DFT results

Task: estimate the scalar-relativistic LDA result for an isolated Mo⁰–Bi⁰ atom pair (lowest electronic state found, head-on collision, vs. center-of-mass energy) (remark: not checked against measurements; lacks spin-orbit coupling, which matters here).
Answer: classical turning point at 1 eV 2.004 angstrom, classical turning point at 3 eV 1.931 angstrom, classical turning point at 10 eV 1.777 angstrom, classical turning point at 30 eV 1.559 angstrom and classical turning point at 100 eV 1.264 angstrom

Q: What does PBEsol on r²SCAN+rVV10 geometries give for bulk antipolar orthorhombic (Pbca) HfO2 (remark: not checked against measurements)?
A: The E_rel (reference: bulk monoclinic P21/c) is 42.3 meV per cation.

Q: What does LAK on r²SCAN geometries give for an O atom (bonded to 2 In, 1 Ga and 1 Zn; 3.17 Å from the defect) at interstitial H (charge +1; as a hydroxyl; nearest metals Zn at 2.4 Å, In at 2.7 Å, Zn at 2.9 Å, Ga at 3.0 Å and Zn at 3.0 Å) in amorphous phase of InGaZnO4 (3 K/ps quench) (remark: such values missed their lab check; a learned potential made the glass; includes a lasting rearrangement of the glass)?
A: The ¹⁷O NMR quadrupolar coupling parameter C_Q is 3.86 MHz.

Task: estimate the HSE result for a two-Si-backed N dangling-bond trap near Si3N4 on polar-face GaN (3.4 Å inside the a-Si3N4 layer, measured from interface 2 with the N-face (000-1) of GaN) (remark: one site in one model; the defect moves or rebonds away from this site; this method missed its lab check).
Answer: E(+1/0) − E_V, with E_V of GaN 1.16 eV, trap depth below the GaN conduction band edge, +1/0 transition 2.05 eV, +1/0 trap level above the valence band edge of amorphous Si3N4 0.78 eV and E_CBM(a-Si3N4) − ε(+1/0) 3.66 eV

Task: estimate the ωB97M-V//ωB97X-D3(BJ) result for gaseous GeMe3Et (name: ethyltrimethylgermane).
Answer: C 2p AO contribution to the ionized MO (vertical ionization) 64 %, Ge 4p AO contribution to the ionized MO (vertical ionization) 17 %, H 1s AO contribution to the ionized MO (vertical ionization) 15 % and rms radius of the orbital vacated by ionization without geometry relaxation 2.0 angstrom

Task: estimate the B3LYP-D4/C-PCM result for TS2 for Sn–O cleavage in Sn(OH)3-OSn(OH)3 (SnO2 cluster model) by HF + H3O⁺ in water (3 further explicit waters, etchant at 1 mol/L, its parts already together, a path on which the metal first binds the new group; at this point: Sn-O breaks).
Answer: interatomic distance r(Sn-O) for the bond to the departing group 3.138 angstrom and magnitude of the imaginary wavenumber 90 1/cm

Q: What does r²SCAN+rVV10 give for a surface Si atom (bonded to 4 Ni and Si, and to W of the adsorbate; 0.2 Å above the adsorbate-free surface's top heavy atom) beside reacted WOCl4 (split into Cl3OW (on Ni and Si) and Cl (on Si)) on bare NiSi (010) substrate (Pnma axes, b < a, c) (coverage = 0.89/nm2) (remark: the thin slab distorts; the surface is metastable, as it has a lower form; other products may be lower)?
A: The shortest Si–Ni bond is 2.29 angstrom, the longest Si–Ni bond length is 2.50 angstrom, the Si-Si bond distance is 2.53 angstrom and the length of the Si-W bond to the adsorbed species is 2.43 angstrom.

Q: What does BEEF-vdW on rescaled rev-vdW-DF2 geometries give for S in place of one Ru atom 4.6 Å below the Ru(10-10) surface (remark: the same calculation in rev-vdW-DF2 missed its lab check on pure metals)?
A: The E_sub (S from H2S(g) − H2(g), Ru to Ru(s)) is 2.04 eV.

Q: What does ωB97M-V/SMD//B3LYP-D4 with 12 explicit outer waters plus a DLPNO-CCSD(T) correction found without them give for the aqueous protolysis reaction [Y(NH3)(H2O)7]³⁺ ⇄ [Y(NH3)(OH)(H2O)6]²⁺ + H⁺ (remark: the same calculation in ωB97M-V/SMD missed its lab check; the method's mean absolute error on like measurements is 1.9 log units)?
A: The pKa (25 °C) is 6.4.

Q: What does r²SCAN+rVV10 give for an isolated slab with 8 metal-atom layers built from bulk ferroelectric Pca21 ZrO2 in the (100) orientation (polar axis along c, 2 O per surface replaced by 2 F each, per 26 Å² cell) (remark: not checked against measurements)?
A: The avg. bond length of surface F (bound to 1 cation) is 1.90 angstrom, the mean Bader charge on surface fluorine atoms coordinated to 1 cation is -0.66 e, the average bond length of 2-fold coordinated surface F is 2.11 angstrom, the average net atomic charge (Bader) of surface fluorine with 2 cation neighbors is -0.74 e, the average bond length of 3-fold coordinated surface O is 2.13 angstrom and the average net atomic charge (Bader) of surface oxygen with 3 cation neighbors is -1.33 e.

Task: estimate the rev-vdW-DF2 result for the reaction Al(CH3CH(CH2)CH3)2Br* → Al(CH3CH(CH2)CH3)2* + Br* on Al-terminated Al3Ti(110) (remark: this method missed its lab check).
Answer: activation energy (E_a) relative to the adsorbed reactant state 0.06 eV and transition-state energy relative to the gas-phase reactant -1.36 eV

Task: estimate the r²SCAN-D4//ωB97X-D3(BJ) result for the gas-phase dissociative electron attachment e⁻ + 4-NCC6H4NH2 → C7H5N2⁻ (SMILES N#Cc1ccc([NH])cc1) + H (parent molecule: 4-aminobenzonitrile) (remark: not checked against measurements).
Answer: thermochemical threshold at 0 K 1.38 eV

Q: What does transition-state theory on optB88-vdW//r²SCAN+rVV10 give for the reaction N-H* + TiI4 → N-TiI3* + HI on non-crystalline Si3N4 with 4.3 surface NH2 and 4.3 surface NH per square nanometer (1.16 nm² supercell, gas pressure 10 Pa) (remark: r2SCAN+rVV10 missed its lab check on sticking probabilities; its edge-sharing tetrahedra may be unusually reactive; one patch of a glass that a learned potential made; other bonds change too; the adsorbed by-product has given its proton to another atom; the slab has a lower form)?
A: The base-10 logarithm of the reverse rate coefficient in s⁻¹ at 250 °C is 5.6.

Q: What does r²SCAN on r²SCAN+rVV10 geometries give for adsorbed atomic O on hydroxylated MgO(111), with 13.1 bridging OH per nm² (coverage 1.09 per nm²) (remark: at best metastable, as a reacted form is lower)?
A: The ΔE_vac (adsorbate-covered minus adsorbate-free surface) is 1.48 eV.

Q: What does scalar-relativistic PBE0 give for an isolated pair of neutral Mg and Ge atoms (lowest electronic state found, relative to the separate atoms) (remark: not checked against measurements)?
A: The interaction potential at an internuclear distance of 1.8 Å is 2.775 eV, the interaction potential at an internuclear distance of 2 Å is 0.529 eV, the interaction potential at an internuclear distance of 2.2 Å is -0.551 eV and the interaction potential at an internuclear distance of 2.4 Å is -0.982 eV.

Q: What does LAK on r²SCAN geometries give for an O atom (of a hydroxyl; neighbours In at 2.27 Å (which has 6 O), In at 2.31 Å (5 O), In at 2.41 Å (5 O); H at 0.979 Å; 0.98 Å from the defect) at interstitial H (charge -1; as a hydroxyl; nearest metals In at 2.6 Å, In at 2.7 Å, In at 2.7 Å, Zn at 2.9 Å and Zn at 3.1 Å) in amorphous InZnO_x (In/Zn = 1/1) (remark: such values missed their lab check; a learned potential made the glass; metals trap two of the electrons, and in HSE06 such forms are almost never as stable as charge +1; includes a lasting rearrangement of the glass)?
A: The ¹⁷O NMR quadrupolar coupling parameter C_Q is -5.79 MHz and the EFG tensor asymmetry is 0.43.

Q: What does transition-state theory on r²SCAN+rVV10 give for the reaction Ru(EtCp)2 → C14H17Ru* + H* (by C-H scission; Ru(EtCp)2 = bis(ethylcyclopentadienyl)ruthenium) at a full inhibitor layer of pivalic acid (bound by tBuCOOH → C5H9O2* + ½ H2; 3.4 per nm²), less one molecule per cell, on Cu(111) (clean surface) (1.48 nm² supercell, gas pressure 10 Pa) (remark: not checked against measurements; assumes that the H is carried off; the inhibitors move aside, over an unknown barrier; with estimated vibrations)?
A: The lg(r_net / s⁻¹) per site, competing pathways excluded, T = 150 °C is -4.5, the lg(r_net / s⁻¹) per site, competing pathways excluded, T = 250 °C is -3.8 and the lg(r_net / s⁻¹) per site, competing pathways excluded, T = 350 °C is -3.2.

Q: What does scalar-relativistic MP2 give for an isolated pair of neutral Zr and In atoms (lowest electronic state found, classical scattering by the repulsive part of the potential, by centre-of-mass energy) (remark: not checked against measurements; less sure, as one determinant describes the pair poorly)?
A: The transport cross section at 100 eV is 5.25 Å².

Q: What does transition-state theory on r²SCAN+rVV10 (no better than guessing on published processes) give for the initial uptake of AlCl3 after the inhibitor (dimethylamino)trimethylsilane (100 Pa; a full layer wherever it stays) on W(110) (clean) vs. a-SiO2 (4.1 OH nm⁻²) (10 Pa precursor partial pressure) (remark: this method missed its lab check on sticking probabilities; first steps on ideal surfaces, not a film's selectivity; one patch of a glass that a learned potential made; the reference surface relaxed to a lower form; the slab has a lower form; this approach missed its lab check on selectivity; uptake on SiO2 may be too high; uptake on W(110) is rough)?
A: The log10[uptake rate on W(110) / uptake rate on SiO2] at 150 °C is 9.0 and the log10[uptake rate on W(110) / uptake rate on SiO2] at 250 °C is 8.2.

Q: What does scalar-relativistic r²SCAN give for an isolated Cu⁰–Bi⁰ atom pair (for the lowest state found, signed by the polarity of the bismuth end)?
A: The dipole at 0.35 Å internuclear separation is -1.05 D, the dipole at 0.4 Å internuclear separation is -2.01 D, the dipole at 0.45 Å internuclear separation is -5.09 D, the dipole at 0.5 Å internuclear separation is -4.79 D, the dipole at 0.6 Å internuclear separation is -3.38 D and the dipole at 0.7 Å internuclear separation is -2.04 D.

Q: What does r²SCAN-D4//ωB97X-D3(BJ) give for the gas-phase dissociative electron attachment e⁻ + Ta(OMe)4 → Ta(OMe)3⁻ + OCH3 (remark: not checked against measurements)?
A: The thermochemical threshold at 0 K is 4.21 eV.

Q: What does RPBE on r²SCAN geometries give for the recoil ejection of F from the surface of Si(100)-(2×1), with one F on each dimer atom (kick 25° from the outward normal at a random open azimuth to the F atom, which has 1 F-Si bond to the surface and is outermost, 1.18 nm² cell at 0 K) (remark: the same calculation in r2SCAN missed its lab check on differences between elements' cohesive energies)?
A: The single-point removal energy of neutral F with no geometry optimization is 5.50 eV.

Q: What does r²SCAN give for wurtzite AlN with Be on 12.5% of the cation sites and Ti on 12.5% of the cation sites (stress-free, one quasi-random Al36Be6Ti6N48 cell)?
A: The ε_11^S (static, ⊥ c) is 9.56 and the clamped static relative permittivity along the c axis is 12.92.

Task: estimate the one-shot HSE06 on r²SCAN+rVV10 orbitals and geometries result for an unsupported ultrathin film of rutile-phase TiO2 (P42/mnm) consisting of 4 cation planes parallel to (110) (2×1 in-plane cell, uptake of 2 H2O per face per 38 Å²) (remark: not checked against measurements; sensitive to the arrangement of H; one-shot gaps come out too wide in this compound; the k-mesh can miss a band edge).
Answer: χ (bulk CBM, two-surface average) 3.06 eV